DFT results

1. monoclinic Sr2LaWO6 in C2/m, -1% (001) biaxial strain: PBEsol density of states within about 0.2 eV of the Fermi level 0.416 states/eV per atom, energy relative to the unstrained cell 1.488 meV/atom, mean in-plane stress, positive in tension -1.532 GPa
2. MgAg2Zn in P4/mmm: HISS density of states within about 0.2 eV of the Fermi level 0.241 states/eV per atom
3. rhombohedral V2WMo2 in R-3m: LDA density of states within about 0.2 eV of the Fermi level 0.589 states/eV per atom
4. monoclinic TaPtS2Te2 in P2/m: r2SCAN+D3(BJ) density of states within about 0.2 eV of the Fermi level 0.599 states/eV per atom